Crystal  Symmetry  Method  Remark  E_form [eV/atom]
Fe-Pd compound Fe3Pd  Cmmm  LDA  doubtful: it includes the strain energy of another functional's geometry  0.13